{"formula": "Cs2Te3(110) surface", "sg": "Cmc21", "case": "film thickness 20.6 Å", "xc": "DFT (r2SCAN)", "surface energy σ [J m⁻²]": 0.1}
{"formula": "Rh3InPbS2", "sg": "R-3m", "case": "neutral S vacancy, 28-site supercell, all Δμ = 0 relative to the elemental phases", "xc": "DFT (PBEsol)", "E_form [eV]": 2.8}
{"formula": "AgAlGeO4", "sg": "I-4", "case": "Zn substituting for Al, 1 in 5", "xc": "MACE-MPA-0 (machine-learned potential)", "substitution energy [eV]": 5.0}
{"formula": "Ta2NbO6", "sg": "P42/mnm", "case": "neutral Ta vacancy, 36-site supercell, all Δμ = 0 relative to the elemental phases", "xc": "r2SCAN+SOC", "E_form [eV]": 1.8}
{"formula": "WRu2Si(110) surface", "sg": "P4/mmm", "case": "film thickness 6.0 Å", "xc": "MVS", "electron work function [eV]": 4.7}
{"formula": "CaLaAuZn", "sg": "F-43m", "case": "(110) surface, 5.2 Å film", "xc": "hybrid DFT (HSE06)", "N(E) within ~0.2 eV of E_F [states/eV per atom]": 0.640}
{"formula": "ordered GaSe0.5S0.5", "case": "I at the Se position in a sheet, 1 out of 8", "xc": "DFT (PBEsol)", "remark": "doubtful", "valence band maximum below the vacuum level [eV]": 4.4}
{"formula": "Pd12AgSn3", "sg": "P4/mmm", "case": "neutral Pd vacancy (site 5 of 5), 32-atom cell", "xc": "hybrid DFT (HSE06)", "N(E) within ~0.4 eV of E_F [states/eV per atom]": 0.438}
{"formula": "La2Au3AgAl4", "sg": "C222", "case": "Sn at the Al position (site 2 of 3), 1 out of 12", "xc": "DFT (PBEsol)", "substitution energy [eV]": 0.3}
{"formula": "wolframite-type MgMoO4", "sg": "P2/c", "case": "Ge at the O position (next to 1 Mg and 2 Mo), 1 out of 16", "xc": "mTASK", "net spin magnetization integrated over the cell [Bohr magnetons]": 0.001, "largest local spin magnetic moment μ_spin [Bohr magnetons]": 0.898}
{"formula": "β-BiFeO3(100) surface", "case": "film thickness 5.5 Å", "xc": "r2SCAN+rVV10", "remark": "not the ground state", "valence band maximum below the vacuum level [eV]": 5.2}
{"formula": "Au5Sn", "sg": "R32", "case": "Ga at the Au position (next to 9 Au and 3 Sn), 1 out of 20", "xc": "DFT (r2SCAN)", "remark": "doubtful", "N(E) within ~0.4 eV of E_F [states/eV per atom]": 0.263}
{"formula": "Ba3Au2Zn2P4", "sg": "P-3m1", "case": "Cu at the Zn position, 1 out of 8", "xc": "DFT (LDA)", "N(E) within ~0.4 eV of E_F [states/eV per atom]": 0.139}
{"formula": "MgAuZn2", "sg": "I4/mmm", "case": "Al at the Zn position, 1 out of 16", "xc": "DFT (PBEsol)", "substitution energy [eV]": 0.3}
{"formula": "rock salt CrN", "case": "Sc at the Cr position, 1 out of 16", "xc": "hybrid DFT (HSE06)", "remark": "not the ground state", "substitution energy [eV]": -2.9}
{"formula": "W4CoCuAl10", "sg": "Pmmm", "case": "Ge at the Al position (next to 6 Al, 1 Co, 1 Cu and 4 W), with 5% germanium", "xc": "DFT (PBEsol)", "N(E) within ~0.4 eV of E_F [states/eV per atom]": 0.388, "electron spin polarization in an energy window around E_F [%]": -38.69, "net spin magnetization integrated over the cell [Bohr magnetons]": 3.053, "largest local spin magnetic moment μ_spin [Bohr magnetons]": 1.329}
{"formula": "Ti2Cu3Al", "sg": "P63/mmc", "xc": "r2SCAN+D3(BJ)", "net magnetic moment μ [μB per atom]": 0.5}
{"formula": "FeCoPt2", "sg": "Cmmm", "case": "Ru substituting for Fe, 1 in 8", "xc": "DFT (r2SCAN)", "substitution energy [eV]": 1.0}
{"formula": "Mn3Al2B2(100) surface", "sg": "Cmmm", "case": "film thickness 4.3 Å", "xc": "DFT (PBEsol)", "⟨d_NN⟩ [Å]": 2.124, "distance between the top and bottom atomic planes of the slab [Å]": 3.277, "smallest interatomic separation [Å]": 1.754}
{"formula": "MgCu2SnTe4", "sg": "I-42m", "case": "Pb at the Sn position, 1 out of 4", "xc": "DFT (PBEsol)", "substitution energy [eV]": 0.4}
{"formula": "AlGa4N3As2", "sg": "P1", "xc": "hybrid DFT (HSE06)", "volume per atom [Å³/atom]": 15}
{"formula": "MnFeAs", "sg": "P-62m", "xc": "DFT (PBEsol)", "N(E) within ~0.4 eV of E_F [states/eV per atom]": 0.659, "electron spin polarization in an energy window around E_F [%]": -52.22, "largest local spin magnetic moment μ_spin [Bohr magnetons]": 2.957, "experiment": "MnFeAs (Cu2Sb type, P4/nmm): ordered moment 3.6 μB (for Mn, M(II) site, mainly Mn)"}
{"formula": "Ba2Pt3CuGe4", "sg": "C222", "case": "Al at the Pt position (4-fold site), 1 out of 9", "xc": "optB88-vdW", "remark": "doubtful: it includes the strain energy of another functional's geometry", "substitution energy [eV]": 0.6}
{"formula": "Nb5Pd4As4(110) surface", "sg": "I4/m", "case": "film thickness 7.4 Å", "xc": "DFT (r2SCAN)", "N(E) within ~0.2 eV of E_F [states/eV per atom]": 0.433}